According to PBEsol, the Pb3SSe2 (010) surface in Immm, no. 71 (slab thickness = 12.1 Å) has a surface energy per unit area of 0.22 J/m2.

According to PBE, Hg2ZnTe3 in C2 has a cell parameter a of 7.533 Å, a b lattice parameter of 4.873 Å and a c-axis lattice parameter of 10.33 Å.

At the SCAN level, Ge3PbSi2 in Pmn2_1, no. 31 (remark: doubtful: it includes the strain energy of another functional's geometry) shows a ΔEf of 0.16 eV per atom.

At the LDA level, a neutral Ge vacancy in GeSi2 in C2/m (36-atom cell) shows a net spin magnetization integrated over the cell of 0.000 μB and a maximum local spin moment of 0.000 μB.